First-principles data

With r2SCAN, we obtain for cubic HfLaLiO6Ti (space group F-43m, #216) (remark: doubtful) a directionally averaged hole effective mass (harmonic mean) of 1.413 m_e.
With r2SCAN, we obtain for NaCrO2 (space group C2/m) (+3% uniaxial strain along [001]) a directionally averaged hole effective mass (harmonic mean) of 2.544 m_e and a largest local magnetic moment (spin contribution) of 2.816 Bohr magnetons.
With LDA, we obtain for monoclinic GeMgN4SiSn (space group Cm, #8) (-1% isotropic strain within the (001) plane) (remark: doubtful) a directionally averaged hole effective mass (harmonic mean) of 0.620 m_e.
With PBE, we obtain for monoclinic AlGa2In3N6 (space group Cm, #8) (uniaxially strained by -1% along [001]) a directionally averaged hole effective mass (harmonic mean) of 0.292 m_e.